Simulation summary

compound & symmetry & system & method & result \\
\hline
InBiS$_2$ & #26 & (010) surface & r²SCAN+rVV10 & E$_{surf}$ 0.40 J/m2 \\
Ca$_5$GeSi$_2$ & #140 & (103) surface & DFT (r2SCAN) & E$_{surf}$ 0.92 J/m2 \\
Ba$_3$P$_4$ & #43 & - & DFT (r2SCAN) & G 21 GPa; Young's modulus 53 GPa \\
CdI2-type HfTe$_2$ & - & - & r²SCAN+rVV10 & a-axis plasma frequency 1.37 eV; plasma frequency for light polarized along b 1.37 eV; plasma frequency for light polarized along c 0.51 eV; largest plasma energy ħω_p along any direction 1.37 eV \\
V2BC & Cmcm & - & DFT (r2SCAN) & G 194 GPa; Young's modulus 473 GPa \\
Pb2MoO5 & C2/m & - & G0W0@r²SCAN & hole complexity factor (G0W0) 2.4; m$_h$* (G0W0, lightest direction) 1.59 mₑ; G0W0 hole effective mass along the heaviest direction 38.44 mₑ; assured Fermi surface complexity factor for holes from G0W0 2.4; assured valence-band density of states effective mass in the G0W0 approximation 4.51 mₑ \\
Al$_2$C$_3$N$_6$ & #167 & - & DFT (r2SCAN) & formation energy -0.53 eV per atom \\
ordered Ga$_{0.5}$Al$_{0.5}$As$_{0.5}$P$_{0.5}$ & #160 & - & DFT (r2SCAN) & average volume per atom 21.6 A^3/atom \\
AlLa$_3$S$_6$ & #36 & - & DFT (r2SCAN) & r2SCAN Boltzmann-transport lattice thermal conductivity κ$_l$ along the best-conducting direction at 300 K 3.50 W/(m·K) \\
Ru$_2$MgP & #63 & (150) surface & DFT (r2SCAN) & WF 4.20 eV \\
IrTh$_3$Te$_2$ & #123 & - & DFT (r2SCAN) & average volume per atom 26.9 A^3/atom \\
Be2Ge2AsP3 & C2 & - & hybrid DFT (HSE06) & computed min. direct gap 1.80 eV \\
Co$_2$Tb$_3$Ge$_3$ & #63 & wavelength: 633, thickness: 10 & DFT (r2SCAN) & b* value -1; chroma √(a*² + b*²) 2; integrated solar absorptance A$_{sol}$ of an optically flat surface 51 %; light transmittance τ$_v$ of a layer of thickness 10 nm under daylight illumination 32 %; photon-energy span of the hyperbolic band 0.00 eV; difference in reflectivity between polarization directions at a wavelength of 633 nm 4 points \\
Er$_2$Te$_4$O$_{11}$ & #15 & (001) surface & DFT (r2SCAN) & E$_{surf}$ 0.30 J/m2 \\
SnSb3 & R-3m & (0001) surface & r²SCAN+rVV10 & WF 4.73 eV \\
Pt$_4$Os & #166 & - & optB86b-vdW & net spin moment 0.00 μB/atom \\